| Compound | Space group | System | Theory | Result | expt. |
|---|---|---|---|---|---|
| Mn2Fe5Pt | P4mm | - | PET-OMat-S (machine-learned potential) | C44 102.7 GPa; ν_VRH 0.267; v_L (polycrystal) 4.522 km s⁻¹; polycrystalline transverse sound velocity 2.549 km s⁻¹; θ_D from elastic constants 366.9 K | - |
| CSe2 | P4_2/mnm | - | rVV10 | calculated direct gap E_g,dir 1.970 eV | - |
| C2H3AgClN | P2_1/m | at 4.5 GPa | r2SCAN+D3(BJ) | average volume per atom 11 Å3/atom | - |
| Ti2Ta2AgCu5 | P4mm | - | DFT (PBEsol) | average volume per atom 14 Å3/atom | - |
| cubic perovskite SrSnO3 | - | +3% biaxial strain in the (111) plane, other dimensions held | AM05 | CBM effective mass 0.15 m₀ | - |
| ZnSiP2 | Aem2 | - | DFT (r2SCAN) | formation enthalpy -0.4 eV per atom | ZnSiP2 (I-42d): formation enthalpy -123.9 kJ/mol |
| ZnMoN2 | P3m1 | - | DFT (r2SCAN) | formation enthalpy 0.1 eV per atom | - |
| Ni3CoInBi | P-6m2 | - | PET-OMat-S (machine-learned potential) | C44 16.48 GPa; ν_VRH 0.411; v_L (polycrystal) 3.920 km s⁻¹; polycrystalline transverse sound velocity 1.527 km s⁻¹; θ_D from elastic constants 210.7 K | - |
| TeI | P-1 | - | HSE06@PBE | calculated energy gap 1.3 eV | TeI (α, P-1): optical gap 1.0 eV (powder, diffuse reflectance) |
| Fe6CoNi3 | P4mm | - | SevenNet-l3i5 (machine-learned potential) | bulk modulus K 93 GPa | - |
| Zr3IrCoNiAl3 | P-62m | - | DFT (r2SCAN) | mean density of states in a window of roughly ±0.4 eV centred on E_F 0.480 states/eV per atom; energy relative to the P-6 ordering 0.372 meV/atom | - |
| ScHf2VC4 | P2/m | on the lattice of ScHf2TaC4 | BEEF-vdW | mean density of states in a window of roughly ±0.2 eV centred on E_F 0.210 states/eV per atom | - |